First-principles data

We ran r2SCAN on In2Pd4YBa (P-6m2) and found that its plasma frequency is 4.74 eV, its rms Fermi velocity is 6.48 ×10⁵ m/s, its resistivity times mean free path is 14.9 ×10⁻¹⁶ Ω m², its lowest plasma frequency is 2.66 eV, its highest plasma frequency is 5.49 eV and its resistivity times mean free path along best axis is 11.3 ×10⁻¹⁶ Ω m².
We ran r2SCAN on InRu5Y2Si2 (P4/mbm) and found that its mean Bader basin volume (Y) is 13.9 Å³, its mean Bader basin volume (Ru) is 19.7 Å³, its mean Bader basin volume (In) is 17.2 Å³ and its mean Bader basin volume (Si) is 10.5 Å³.
We ran r2SCAN on Pd2Cu2Au3 (C2/m) and found that its interband ε2 (3 eV) is 10 and its interband ε2 (5 eV) is 5.1.
When GaPt2Ni5Si2 (P4/mbm) is calculated with r2SCAN, the width of hyperbolic range is 0.00 eV and the mean interband ε2 from 800 to 2500 nm is 52.
We ran r2SCAN+rVV10 on C12H19NO7 (P2_1) and found that its mean Bader charge (C) is 0.62 e, its mean Bader charge (H) is 0.11 e, its mean Bader charge (O) is -1.16 e and its mean Bader charge (N) is -1.30 e.
When AlPt2Mg4Ge (P-6m2) is calculated with r2SCAN, the mean Bader charge (Mg) is 1.55 e, the mean Bader charge (Pt) is -3.70 e, the mean Bader charge (Al) is 1.51 e and the mean Bader charge (Ge) is -0.32 e.
We ran HSE06 on C5H10N2O7P2 (P-1) and found that its computed least direct gap is 6.17 eV and its computed band gap with spin-orbit coupling is 6.13 eV.
We ran r2SCAN on GaCo4Mn3 (I4/mmm) and found that its states at the Fermi level is 0.62 per eV per atom.